Calculated properties

[Sn(H2PO4)2(H2O)] in water, trigonal pyramidal, singlet, ligand bound by 2 phosphoryl O, protonated at phosphoryl O ×4; ligand, in any protonation state: phosphate | B3LYP-D4/C-PCM with 12 explicit outer waters | Sn–O(ligand phosphoryl) bond distance (mean): 2.179 Å | average Sn–O_w bond distance: 2.291 Å | number of hydrogen bonds donated to outer-sphere water molecules: 3 | number of solute–outer water hydrogen bonds with the solute as acceptor: 4